* Ba3InPu2O9 (P-3m1, no. 164): r²SCAN states at Fermi level with spin-orbit coupling 0.25 per eV per atom